| formula | functional | remark | dissociation energy D_0 [eV] |
|---|---|---|---|
| gas-phase dissociation Si(NMe2)(OMe)2⁺ → Si(NMe2)(OMe)⁺ + OCH3 | ωB97M-V//ωB97X-D3(BJ) | not checked against measurements | 5.17 |